We ran HSE06 ΔSCF on r2SCAN geometries on a sulfur–magnesium defect pair (SO–MgHf) in m-hafnium oxide (charge -2, on the O site with 3 Hf at 2.04 to 2.14 Å, atom: S with 1 Mg at 2.32 Å, 4 Hf at 2.39 to 3.12 Å and 6 O at 2.74 to 2.94 Å, part of the defect) (remark: such values missed their lab check, which had only other elements) and found that its S 2p binding energy minus that of sulfur substituting for oxygen in charge state 0 is -0.82 eV.
We ran PBEsol ΔSCF on HSE06+D3(BJ) geometries on an S atom (bonded to 3 Mo at 2.36 to 2.37 Å; 0.7 Å from the defect's centre; 1.7 Å into the monolayer MoS2 from the interface) at an S vacancy (charge -1; spin moment 1 μB; 1.5 Å into the monolayer MoS2 from the interface) in a stack of amorphous SiO2 on monolayer MoS2 (remark: atoms' shifts narrowly missed their lab check; one small model of the interface; the mean of any spin-split line; includes a wider rearrangement of the stack; atoms move off their sites) and found that its S 2p CLS referenced to the mean line inside the monolayer MoS₂ without the defect is -0.39 eV.
We ran HSE06 ΔSCF on r2SCAN geometries on N on C's site next to S on C's site in C [Fd-3m] (charge +1, atom: S with 3 C at 1.67 to 1.68 Å and 1 N at 2.15 Å, part of the defect) (remark: such values missed their lab check, which had only other elements; one k-point can split like atoms by about 0.3 eV) and found that its S 2p binding energy minus that of sulfur substituting for carbon in charge state +2 is -3.81 eV.
We ran PBEsol ΔSCF on r2SCAN geometries on a sulfur–carbon defect pair (SO–CO) in β-gallium oxide (charge 0, on the O site with 3 Ga at 1.84 to 1.94 Å, atom: S with 1 C at 1.78 Å and 3 Ga at 2.23 to 2.29 Å, part of the defect) (remark: such values missed their lab check, which had only other elements) and found that its S 2p binding energy minus that of sulfur substituting for oxygen in charge state 0 is 1.77 eV.
When a hydrogen–silver defect pair (Hᵢ–Ag_Zn) in zinc-blende ZnS (charge 0, atom: S with 1 H at 1.37 Å and 3 Zn at 2.39 Å, 1.4 Å from the defect) is calculated with r2SCAN ΔSCF (remark: such values missed their lab check, which had only other elements), the S 2p binding energy shift with respect to the pristine bulk is 1.00 eV, the initial-state component of the sulfur 2p XPS chemical shift, referenced to the defect-free host is 0.86 eV and the core-hole screening component of the sulfur 2p XPS chemical shift vs. the defect-free crystal is 0.14 eV.
We ran HSE06 ΔSCF on r2SCAN geometries on Mg on Ga's site next to S on N's site in wurtzite GaN [P63mc] (charge 0, atom: S with 3 Ga at 2.23 to 2.24 Å and 1 Mg at 2.36 Å, part of the defect) (remark: such values missed their lab check, which had only other elements) and found that its S 2p binding energy minus that of sulfur substituting for nitrogen in charge state +1 is -0.75 eV.
We ran r2SCAN ΔSCF on a hydrogen–titanium defect pair (Hᵢ–Ti_Mo) in 2H-molybdenum disulfide (2H polytype, at the measured lattice, charge -1, atom: S with 1 Ti at 2.39 Å and 2 Mo at 2.41 Å, 2.4 Å from the defect) (remark: such values missed their lab check, which had only other elements) and found that its S 2p binding energy shift with respect to the pristine bulk is -0.94 eV, its initial-state component of the sulfur 2p XPS chemical shift, referenced to the defect-free host is -0.96 eV and its core-hole screening component of the sulfur 2p XPS chemical shift vs. the defect-free crystal is 0.02 eV.
We ran PBEsol ΔSCF on r2SCAN geometries on a sulfur–germanium defect pair (SN–GeAl) in wurtzite aluminum nitride [No. 186] (charge -2, atom: S with 3 Al at 2.20 to 2.25 Å and 1 Ge at 2.32 Å, part of the defect) (remark: such values missed their lab check, which had only other elements) and found that its S 2p binding energy minus that of sulfur substituting for nitrogen in charge state +1 is -1.36 eV.